Calculated properties

rMS-RPBEl predicts that Nb₃B₄ (niobium boride) in Immm has a formation enthalpy of -0.81 eV per atom.
LAK gives CoPt₂PdSi₄ (cobalt platinum palladium silicide) in Pm (remark: doubtful: it includes the strain energy of another functional's geometry) a formation enthalpy of -0.45 eV per atom.